1. AuPbSb (P63/mmc): DFT (PBEsol) calculated band gap 0.00 eV